Computed values

1. a Si vacancy near the interface of SiO2 on 4H-SiC(1-100), 0.2 Å into the 4H-SiC from interface 2, at a site bonded to 3 C + 1 O: DFT-HSE06 (remark: one site in one model; the defect moves or rebonds away from this site; this method missed its lab check) thermodynamic transition level ε(+1/0) relative to the valence band maximum of amorphous SiO2 4.23 eV, trap depth below the conduction band of amorphous SiO2, +1/0 transition 3.24 eV, 0/-2 trap level above the valence band edge of 4H-SiC 2.30 eV, EC − ε(0/-2) of 4H-SiC 0.84 eV, thermodynamic transition level ε(0/-2) relative to the valence band maximum of amorphous SiO2 4.80 eV, trap depth below the conduction band of amorphous SiO2, 0/-2 transition 2.67 eV
2. interstitial O near the interface of SiO2 on Si3N4, 1.5 Å into the amorphous Si3N4 from interface 2, bonded to 3 Si at charge +2, bonded to 2 Si at charge -2: DFT-HSE06 (remark: one site in one model; a metastable level; the defect moves or rebonds away from this site; its depth differs with its charge; this method missed its lab check) thermodynamic transition level ε(-1/-2) relative to the valence band maximum of amorphous SiO2 3.98 eV, trap depth below the conduction band of amorphous SiO2, -1/-2 transition 3.49 eV